{"formula": "YLuZnIn", "sg": "I4/mmm", "xc": "DFT (r2SCAN)", "density of states within about 0.4 eV of the Fermi level [states/eV per atom]": 0.551, "highest zone-centre vibration of the computed cell [cm⁻¹]": 174.8, "energy of mixing from Y2ZnIn and Lu2ZnIn in the P4/mmm structure [meV/atom]": 1.420}
{"formula": "Ti4S3Se3Te2", "sg": "P3m1", "xc": "v2-sregTM", "density of states within about 0.4 eV of the Fermi level [states/eV per atom]": 0.471}
{"formula": "Sc₂AsS", "sg": "C2/m", "xc": "r2SCAN-L", "density of states within about 0.4 eV of the Fermi level [states/eV per atom]": 0.428}
{"formula": "MoGeO2", "sg": "C2/m", "case": "on the lattice of MoSnO2", "xc": "LDA+U", "density of states within about 0.4 eV of the Fermi level [states/eV per atom]": 0.420, "largest spin moment on one atom [μB]": 2.392}
{"formula": "BaSrCa₂Au₄Zn₄", "sg": "C2/m", "xc": "DFT (r2SCAN)", "density of states within about 0.4 eV of the Fermi level [states/eV per atom]": 0.545, "shear modulus (Hill average) [GPa]": 13.84, "Young's modulus (Hill average) [GPa]": 38.17, "highest zone-centre vibration of the computed cell [cm⁻¹]": 192.4, "energy of mixing from BaCaAu2Zn2 and SrCaAu2Zn2 in the P-3m1 structure [meV/atom]": 2.960, "Poisson's ratio (Hill average)": 0.380}
{"formula": "LaRu₂Si₂N", "sg": "I4/mmm", "xc": "vdW-DF2", "density of states within about 0.4 eV of the Fermi level [states/eV per atom]": 0.367}
{"formula": "NbAl", "sg": "Pnma", "xc": "HSE12s", "density of states within about 0.4 eV of the Fermi level [states/eV per atom]": 0.421, "highest zone-centre vibration of the computed cell [cm⁻¹]": 358.8}
{"formula": "La₄Sn₃Ge", "sg": "Cm", "xc": "LAK", "density of states within about 0.4 eV of the Fermi level [states/eV per atom]": 0.673}
{"formula": "CuAu2Ag6Sn3", "sg": "C2/m", "xc": "DFT (LDA)", "density of states within about 0.4 eV of the Fermi level [states/eV per atom]": 0.310}
{"formula": "YHfTiIr2", "sg": "F222", "xc": "r2SCAN+SOC", "density of states within about 0.4 eV of the Fermi level [states/eV per atom]": 0.782, "energy of mixing from YTi2Ir2 and YHf2Ir2 in the I4/mmm structure [meV/atom]": 22.22}
{"formula": "Ca2CdPd2", "sg": "C2/m", "xc": "hybrid DFT (HSE06)", "density of states within about 0.4 eV of the Fermi level [states/eV per atom]": 0.356}
{"formula": "SrYAl₂Ga₂", "sg": "Imm2", "xc": "r2SCAN+D3(BJ)", "density of states within about 0.4 eV of the Fermi level [states/eV per atom]": 0.459, "energy of mixing from SrYAl4 and SrYGa4 in the F-43m structure [meV/atom]": -12.98}
{"formula": "FeRh₂In", "sg": "R3̄m", "case": "(0001) plane strained biaxially by +1%", "xc": "DFT (r2SCAN)", "remark": "not the ground state", "density of states within about 0.4 eV of the Fermi level [states/eV per atom]": 0.600, "highest zone-centre vibration of the computed cell [cm⁻¹]": 210.6, "largest spin moment on one atom [μB]": 3.564, "energy relative to the unstrained cell [meV/atom]": 3.076, "mean in-plane stress, positive in tension [GPa]": 3.270}
{"formula": "theta-MnN", "sg": "I4/mmm", "case": "(001) plane strained biaxially by +0.8%", "xc": "SCAN", "density of states within about 0.4 eV of the Fermi level [states/eV per atom]": 0.301, "largest spin moment on one atom [μB]": 3.608, "measured": "unstrained MnN (θ, tetragonally distorted rocksalt, I4/mmm): ordered moment = 3.3 μB (for Mn, 298 K, neutron powder diffraction)"}
{"formula": "In₂Al₄N₃As₃", "sg": "P3m1", "case": "at the lattice parameters of Ga₂Al₄N₃As₃", "xc": "hybrid DFT (HSE06)", "density of states within about 0.4 eV of the Fermi level [states/eV per atom]": 0.050}
{"formula": "MoS3", "sg": "Imma", "xc": "r2SCAN+SOC", "density of states within about 0.4 eV of the Fermi level [states/eV per atom]": 0.631}
{"formula": "Zn₂Hf₂BiSb", "sg": "Imma", "xc": "DFT-PBEsol", "density of states within about 0.4 eV of the Fermi level [states/eV per atom]": 0.411, "highest zone-centre vibration of the computed cell [cm⁻¹]": 182.8, "energy of mixing from ZnHfBi and ZnHfSb in the P4/nmm structure [meV/atom]": 6.245}
{"formula": "Ca3YLu2Ni6", "sg": "Cmmm", "case": "on the lattice of Ca3YLu2Rh6", "xc": "vdW-DF-cx", "density of states within about 0.4 eV of the Fermi level [states/eV per atom]": 0.632}
{"formula": "Zn₄Sn₂TeSe₅", "sg": "C2/m", "xc": "hybrid DFT (HSE06)", "density of states within about 0.4 eV of the Fermi level [states/eV per atom]": 0.089}
{"formula": "CoSn2", "sg": "Fm-3m", "xc": "DFT-PBEsol", "density of states within about 0.4 eV of the Fermi level [states/eV per atom]": 0.664}
{"formula": "IrRhPt₁₀", "sg": "C2/m", "xc": "r2SCAN+SOC", "density of states within about 0.4 eV of the Fermi level [states/eV per atom]": 1.376}
{"formula": "SnGe₃Pb₈", "sg": "P3m1", "xc": "DFT (LDA)", "density of states within about 0.4 eV of the Fermi level [states/eV per atom]": 0.269}
{"formula": "Au₆Sb₃TeSe₂", "sg": "Cm", "xc": "N12", "density of states within about 0.4 eV of the Fermi level [states/eV per atom]": 0.401}
{"formula": "V₂Te", "sg": "P4/nmm", "xc": "HSE06+D3(BJ)", "density of states within about 0.4 eV of the Fermi level [states/eV per atom]": 0.523}
{"formula": "A15 Mo₃Ge", "xc": "DFT-PBEsol", "density of states within about 0.4 eV of the Fermi level [states/eV per atom]": 0.481, "shear modulus (Hill average) [GPa]": 129.3, "Young's modulus (Hill average) [GPa]": 332.5, "elastic constant C11 [GPa]": 471.7, "elastic constant C12 [GPa]": 152.3, "elastic constant C44 [GPa]": 112.2}
{"formula": "ZrNiSi", "sg": "Pnma", "xc": "OFR2", "density of states within about 0.4 eV of the Fermi level [states/eV per atom]": 0.472}
{"formula": "La₃Tl₂Al", "sg": "C2/m", "xc": "hybrid DFT (HSE06)", "density of states within about 0.4 eV of the Fermi level [states/eV per atom]": 0.495}
{"formula": "Yb₄AgPt₃Sb₄", "sg": "P4̄3m", "xc": "DFT-PBEsol", "remark": "doubtful", "density of states within about 0.4 eV of the Fermi level [states/eV per atom]": 5.427}
{"formula": "Au₃Ag", "sg": "Fmmm", "xc": "hybrid DFT (HSE06)", "density of states within about 0.4 eV of the Fermi level [states/eV per atom]": 0.247}
{"formula": "TaV₃Nb₂Ru₂", "sg": "Fmmm", "xc": "DFT-PBEsol", "density of states within about 0.4 eV of the Fermi level [states/eV per atom]": 0.672, "shear modulus (Hill average) [GPa]": 96.76, "Young's modulus (Hill average) [GPa]": 254.9, "highest zone-centre vibration of the computed cell [cm⁻¹]": 297.4, "energy of mixing from Ta2NbRu and V2NbRu in the P4/mmm structure [meV/atom]": 33.53, "Poisson's ratio (Hill average)": 0.317}
{"formula": "TiPt₃S₆Se₂", "sg": "P3m1", "xc": "GFN1-xTB (tight binding)", "remark": "doubtful: it relaxed to a cell whose proportions differ from the given one's by over 8%", "density of states within about 0.4 eV of the Fermi level [states/eV per atom]": 0.834}
{"formula": "Rh₃Pt₃Au₂Zn₄", "sg": "I4/mmm", "xc": "DFT (r2SCAN)", "density of states within about 0.4 eV of the Fermi level [states/eV per atom]": 0.635}